Simulation summary

m-HfO2, F_O-F_O complex, charge -2, on the O site with 3 Hf at 2.04 to 2.14 Å; DFT-r2SCAN; Bader charge of one Hf atom 2.7 Å from the defect center: 2.35 e; Bader charge of one O atom 2.9 Å from the defect center: -1.29 e; Bader charge of one O atom 3.2 Å from the defect center: -1.30 e; Bader charge of one O atom 3.4 Å from the defect center: -1.33 e; 2-atom average of the O net atomic charge (Bader) at 3.7 Å from the defect center: -1.29 e; Bader charge of one Hf atom 3.7 Å from the defect center: 2.58 e
bare (0001)-oriented ruthenium surface, Hf atom (in C11H13Hf; bonded to H and 11 C, and to 2 Ru of the surface) of reacted HfCp2Me2 (split into C11H13Hf (on Ru) and CH3 (on Ru)), coverage 0.99 per nm²; r2SCAN on r2SCAN+rVV10 geometries (remark: other products may be lower); Bader charge on Hf in the ground state: 1.84 e; atoms-in-molecules (AIM) charge on Hf with the core vacancy present and its charge counted: 1.50 e; screening electrons gained by the adsorbate with the core hole (Bader count, which overstates charge transfer): 1.13
lone hafnium atom on a free-standing one-layer 1T-PtSe2 membrane with one missing Se atom in the top face, where it lands from above; r2SCAN+rVV10; Bader partial charge of hafnium: 1.79 e; Hirshfeld-partitioned spin magnetization on Hf: 0.00 μB; total magnetization: 0 μB; nearest-neighbor Hf–Pt distance: 2.50 Å
TiN(001)/a-HfO2/TiN(001) MIM structure with 5.2 added oxygen atoms per nm², Hf atom (bonded to 6 O at 1.96 to 2.20 Å and 1 N at 2.57 Å; 2.1 Å from the defect's centre; 2.5 Å into the amorphous HfO2 from the electrode's outer plane) at an O vacancy (2.1 Å into the amorphous HfO2 from the electrode's outer plane) in a stack; DFT-r2SCAN (remark: one small model of the interface; the stack has a lower, rebuilt form; includes a wider rearrangement of the stack; atoms move off their sites); Bader charge on Hf in the ground state: 2.68 e; number of screening electrons drawn onto the core-hole atom in states within roughly 1 eV of the Fermi energy: 0.17